DFT results

Formula	Symmetry	Functional	Remark	Magnetic moment [μB/atom]
La$_{5}$C$_{2}$I$_{9}$	P$\bar{1}$, triclinic	r2SCAN+rVV10	-	0.00
Nb$_{2}$CAs MAX phase	-	r²SCAN	-	0.00
Cs$_{5}$BiO	Immm, orthorhombic	HSE06+D3	-	0.00
Mg(ClO4)2	P21/c	r²SCAN	-	0.00
Ba$_{3}$ThSe$_{7}$	Imm2, orthorhombic	r2SCAN+rVV10	-	0.00
Ti$_{3}$Zn	Pm$\bar{3}$m, cubic	r²SCAN	-	0.00
CsZn₄P₃	P4/mmm	r2SCAN+rVV10	-	0.00
K$_{4}$MgI$_{6}$	Im$\bar{3}$m, cubic	r2SCAN+rVV10	-	0.00
CuInVO$_{5}$	P2$_{1}$/c, monoclinic	r2SCAN+U	-	0.00
NiSbAs	Pmn2$_{1}$, orthorhombic	r2SCAN+rVV10	-	0.00
Hg8Se7S	F-43m	HSE	-	0.00
BaGa$_{2}$GeSe$_{6}$	P1, triclinic	HSE	-	0.00
Ca$_{4}$Bi$_{2}$O$_{9}$	P$\bar{3}$c1, trigonal	r2SCAN+rVV10	-	0.00
MgMnPd$_{6}$	I4mm, tetragonal	r²SCAN	the magnetic order is undecided	0.66
Sr3MoN4	C2/c	r²SCAN	-	0.00
Tm$_{2}$MgGe$_{2}$	P4/mbm, tetragonal	r²SCAN	4f moments left out	0.00
zincblende MgS	-	r2SCAN+rVV10	-	0.00
Na$_{3}$Sn$_{4}$S$_{8}$	C2/m, monoclinic	r2SCAN+rVV10	-	0.00
CuAsO$_{4}$	C2/c, monoclinic	r2SCAN+rVV10	-	0.00
BaZnO2	P3121	r²SCAN	-	0.00
Bi$_{2}$CuO$_{4}$	P4/ncc, tetragonal	r²SCAN	-	0.00
Sr$_{5}$Al$_{6}$O$_{14}$	Cmc2$_{1}$, orthorhombic	r²SCAN	-	0.00
Ca2GaSnN	P21/m	HSE	-	0.00
CaSiO$_{3}$	Imma, orthorhombic	r²SCAN	-	0.00
Ta$_{2}$Se	P4/nmm, tetragonal	optB86b-vdW	-	0.00
Hf(SeO$_{4}$)$_{2}$	Pnma, orthorhombic	r²SCAN	-	0.00
LaMnSbO$_{6}$	P$\bar{3}$1c, trigonal	r²SCAN	-	0.00
SrTcO$_{3}$	Pnma, orthorhombic	r²SCAN	-	0.00
Al$_{2}$SnTe	I$\bar{4}$2d, tetragonal	HSE06+D3	-	0.00
Fe$_{11}$Ti$_{5}$O$_{24}$	P1, triclinic	r2SCAN+U	-	0.50
KNbSe$_{2}$	P6$_{3}$/mmc, hexagonal	r2SCAN+rVV10	-	0.00
Ta$_{2}$S	C2/m, monoclinic	r²SCAN	-	0.00